crystal & space group & system & theory & formation enthalpy [eV/atom] & lab value \\
\hline
RbMnVO4 & P63 & - & r2SCAN+rVV10 & -2.4 & - \\
AcVO4 & I41/a & - & r²SCAN & -3.3 & - \\
rock-salt LaSb & Fm$\bar{3}$m, #225 & nonmagnetic calculation & r²SCAN & -1.5 & LaSb (NaCl type, Fm-3m): formation enthalpy -70.8 kcal/mol \\
orthorhombic LiNiSnO$_4$ & Imma, #74 & - & r2SCAN+U & -1.7 & - \\
monoclinic Sc$_2$V$_3$O$_8$ & C2/m, #12 & - & r²SCAN & -3.1 & - \\
SmCuO2 & R-3m & - & r²SCAN & -2.5 & - \\
tetragonal Y$_2$FeAl$_4$Ge$_2$ & I4/mmm, #139 & - & r²SCAN & -0.6 & - \\
triclinic Li$_8$Ti$_4$O$_{11}$ & P1, #1 & - & r²SCAN & -2.7 & - \\
monoclinic DyFeAl$_4$ & P2$_1$/m, #11 & - & r²SCAN & -0.3 & - \\
orthorhombic CsYMnSe$_3$ & Cmcm, #63 & - & r²SCAN & -1.7 & - \\
orthorhombic SrLa$_3$MgAlO$_8$ & Amm2, #38 & - & r²SCAN & -3.5 & - \\
Ba3MgO4 & Amm2 & - & r²SCAN & -2.6 & - \\
LiSnSe2 & Cm & - & r2SCAN+rVV10 & -0.8 & - \\
rhombohedral ThUC$_2$ & R$\bar{3}$m, #166 & - & r²SCAN & -0.4 & - \\
tetragonal LaRh$_2$P$_2$ & P4/nmm, #129 & - & r²SCAN & -1.2 & - \\
Mn3Ga & Fm-3m & - & r²SCAN & -0.2 & - \\